According to vdW-DF-cx, hexagonal Mn3Ir (#194) has a density of states within about 0.2 eV of the Fermi level of 1.080 states/eV per atom. According to r2SCAN+rVV10, monoclinic ordered InSe0.5S0.5 (#6) has a calculated band gap of 1.06 eV. At the PET-MAD-S 1.6+D3(BJ) (machine-learned potential) level, a two-dimensional (2D) nanosheet of rhombohedral B4N3P (#166) (3L) shows a cleavage energy of 0.28 J/m2. According to DFT-PBEsol, the monoclinic GeSi3C (010) surface (#8) (slab thickness = 5.3 Å) has a mean distance to the nearest neighbour of 2.026 Å, a distance between the film's outermost nuclei of 4.488 Å and a shortest distance between two atoms of 1.802 Å. According to DFT-PBEsol, a (110) slab of rutile (TiO2) (slab thickness = 16.2 Å) has a calculated smallest direct gap of 1.674 eV. As measured, bulk TiO2 (rutile, P42/mnm) has a smallest direct gap of 3.2 eV. According to SevenNet-l3i5 (machine-learned potential), the point defect S_N in trigonal Ta6CN2 (#162) (on 1 of 6 sublattice sites) has a substitution energy of 1.72 eV. At the DFT-PBEsol level, the monoclinic Cd5HgSe3Te3 (010) surface (#8) (slab thickness = 20.0 Å) shows a mean distance to the nearest neighbour of 2.657 Å, a distance between the film's outermost nuclei of 18.58 Å and a shortest distance between two atoms of 2.573 Å. At the DFT-PBE level, the monoclinic Cu2Zn (100) surface (#12) (slab thickness = 3.9 Å) shows a work function of 4.04 eV.